{"compound": "gaseous Al(OAc)3⁻", "system": "doublet, rearranged, anion of: tris(acetato)aluminium", "method": "ωB97X-D3(BJ)", "remark": "the ion is at best metastable", "minimum internuclear distance r_min(Al–O) [Å]": 1.774}
{"compound": "gaseous Al(mmp)3", "system": "mmp: 1-methoxy-2-methyl-2-propoxo", "method": "PBE0-D3(BJ)", "shortest center-to-ligand Al-O distance [Å]": 1.711, "d_max(Al-O), center to ligand [Å]": 3.557, "IAO net atomic charge on the central aluminum atom [e]": 1.28, "Bader charge of the central Al atom [e]": 2.56}
{"compound": "Al₂O₃", "space_group": "R-3c", "system": "corundum prototype, [10-10] tensile test, uniaxial stress state", "method": "r2SCAN", "min. Al-O distance at max. stress (neighbors defined at zero strain) [Å]": 1.81, "maximum Al–O bond length at peak stress (bonds as defined in the unstrained crystal) [Å]": 2.24}
{"compound": "gaseous Al(OMe)3⁺", "system": "doublet, rearranged, cation of: trimethoxoaluminium", "method": "ωB97X-D3(BJ)", "minimum internuclear distance r_min(Al–O) [Å]": 1.627}